DFT results

| compound | symmetry | system | functional | remark | result |
|---|---|---|---|---|---|
| Ge3Sn | P3m1 | Al_Ge (next to 1 Ge and 3 Sn), 1 in every 27 substituted | PBE | - | electronic DOS in a window of about ±0.4 eV centered on the Fermi energy 0.135 states/eV per atom |
| Ir3Co5 | Fmm2 | Au_Ir (site 1 of 2), biaxial ε∥ = -3.6% in (100) ∥ {11-20}_hex of the parent lattice, 16.7% Au-doped | PBE | - | electronic DOS in a window of about ±0.4 eV centered on the Fermi energy 1.168 states/eV per atom; electron spin polarization in an energy window around EF -13.62 %; M_tot per cell 16.09 μ_B; largest on-site spin moment 1.707 μ_B |
| Ta4NbVC4 | C2/m | - | r2SCAN | - | electronic DOS in a window of about ±0.4 eV centered on the Fermi energy 0.360 states/eV per atom |
| NbC (niobium carbide) | F-43m | Al_Nb, 1 in every 16 substituted | PBE | - | electronic DOS in a window of about ±0.4 eV centered on the Fermi energy 0.485 states/eV per atom |
| CoNi3Si4 | R3 | Ge_Si (next to 1 Co, 6 Ni and 6 Si), 1 in every 16 substituted | PBE | - | electronic DOS in a window of about ±0.4 eV centered on the Fermi energy 0.362 states/eV per atom |
| V2NbN3 | P-6m2 | N_i^{×}, 24-site supercell | LAK | - | electronic DOS in a window of about ±0.4 eV centered on the Fermi energy 0.254 states/eV per atom |
| Mg (magnesium) | Fm-3m | O_i^{×}, 27-site supercell | PBEsol | - | electronic DOS in a window of about ±0.4 eV centered on the Fermi energy 0.472 states/eV per atom |
| Nb3Cl8 (triniobium octachloride) | P-3m1 | Cu_i^{×}, 44-site supercell | PBE | doubtful | electronic DOS in a window of about ±0.4 eV centered on the Fermi energy 0.233 states/eV per atom |
| Si4Sn3Ge | P-43m | - | PBEsol | - | electronic DOS in a window of about ±0.4 eV centered on the Fermi energy 0.037 states/eV per atom |
| VZn3 | Pm-3m | Nb_V, 1 in every 8 substituted | WC | - | electronic DOS in a window of about ±0.4 eV centered on the Fermi energy 0.485 states/eV per atom |
| BeGePAs | R3m | V_Be^{×}, 28-site supercell | PBEsol | - | electronic DOS in a window of about ±0.4 eV centered on the Fermi energy 0.200 states/eV per atom |
| TaMoSe4 | - | 2D slab | r2SCAN | - | electronic DOS in a window of about ±0.4 eV centered on the Fermi energy 0.496 states/eV per atom |
| bcc indium | - | - | LDA (VWN) | - | electronic DOS in a window of about ±0.4 eV centered on the Fermi energy 0.498 states/eV per atom |
| SrTiSi2 | Pmc21 | V_Sr^{×}, 32-site supercell | PBEsol | - | electronic DOS in a window of about ±0.4 eV centered on the Fermi energy 0.810 states/eV per atom |
| MgY2C2 | P-6m2 | - | r2SCAN | doubtful: the average over energy may be far from the value at the Fermi level itself, and can even change the other way | electronic DOS in a window of about ±0.4 eV centered on the Fermi energy 0.158 states/eV per atom |
| ZrWC | P3m1 | Ti_Zr, 1 in every 9 substituted | PBE | - | electronic DOS in a window of about ±0.4 eV centered on the Fermi energy 0.543 states/eV per atom |
| Sc9B3In2Sn | P-3m1 | - | PBE | doubtful | electronic DOS in a window of about ±0.4 eV centered on the Fermi energy 0.646 states/eV per atom |
| RbCd4As3 | R-3m | Cd_As^{×} (8-fold site), 32-site supercell | WC | - | electronic DOS in a window of about ±0.4 eV centered on the Fermi energy 0.137 states/eV per atom |
| Ru3Rh | P-6m2 | - | r2SCAN | - | electronic DOS in a window of about ±0.4 eV centered on the Fermi energy 0.856 states/eV per atom |
| Hf4S2Se3Te3 | P3m1 | - | PBE+D3(BJ) | - | electronic DOS in a window of about ±0.4 eV centered on the Fermi energy 0.216 states/eV per atom |
| Ga3PSb2 | P3m1 | V_P^{×}, 24-site supercell | r2SCAN+rVV10 | - | electronic DOS in a window of about ±0.4 eV centered on the Fermi energy 0.251 states/eV per atom |
| VSSe | P3m1 | Br_Se (site 3 of 4), 25% Br substitution | PBE+D3(BJ) | - | electronic DOS in a window of about ±0.4 eV centered on the Fermi energy 0.436 states/eV per atom; electron spin polarization in an energy window around EF -18.77 %; M_tot per cell 2.422 μ_B; largest on-site spin moment 0.775 μ_B |
| TiW7 | P2/m | - | r2SCAN | - | electronic DOS in a window of about ±0.4 eV centered on the Fermi energy 0.467 states/eV per atom |
| CSi4 | C2/m | C_Si^{×} (site 2 of 4), 30-site supercell | revPBE | - | electronic DOS in a window of about ±0.4 eV centered on the Fermi energy 0.082 states/eV per atom |
| LiBe2PbGe | P4/nmm | As_Ge, 1 in every 6 substituted | WC | - | electronic DOS in a window of about ±0.4 eV centered on the Fermi energy 0.194 states/eV per atom |
| Hf7ZrN8 | P-6m2 | - | revPBE | - | electronic DOS in a window of about ±0.4 eV centered on the Fermi energy 0.238 states/eV per atom |
| H-phase Ti2AlN | - | In_Al, 1 in every 8 substituted | LDA | - | electronic DOS in a window of about ±0.4 eV centered on the Fermi energy 0.455 states/eV per atom |
| Al2B4P3N3 | C2 | - | r2SCAN+rVV10 | doubtful | electronic DOS in a window of about ±0.4 eV centered on the Fermi energy 0.177 states/eV per atom |
| V2FeCoPd6Ni6 | I-42m | - | vdW-DF-cx | - | electronic DOS in a window of about ±0.4 eV centered on the Fermi energy 1.158 states/eV per atom; electron spin polarization in an energy window around EF -37.22 %; largest on-site spin moment 3.053 μ_B |
| Sn2Te3Se | - | 2D slab | PBEsol | - | electronic DOS in a window of about ±0.4 eV centered on the Fermi energy 0.370 states/eV per atom |
| TiTaCo6 | P4/mmm | - | LDA | - | electronic DOS in a window of about ±0.4 eV centered on the Fermi energy 1.176 states/eV per atom |
| TaNbWP3 | P3m1 | Pb_Ta, 1 in every 4 substituted | PBEsol | - | electronic DOS in a window of about ±0.4 eV centered on the Fermi energy 0.440 states/eV per atom |